atomic iridium on the Ir(211) surface precovered with hydrogen at 5.5 atoms/nm², simulation cell of 1.09 nm² in the surface plane by rev-vdW-DF2 -> shortest bond from adsorbate Ir to surface Ir 2.54 Å